DFT results

| formula | symmetry | theory | polycrystalline shear modulus in the Voigt-Reuss-Hill approximation [GPa] | VRH Young's modulus [GPa] | elastic tensor component C11 [GPa] | elastic tensor component C12 [GPa] | elastic tensor component C13 [GPa] |
|---|---|---|---|---|---|---|---|
| indium aluminum arsenide In2AlAs3 | #119 | r2SCAN meta-GGA | 33.50 | 85.55 | 116.2 | 26.92 | 48.97 |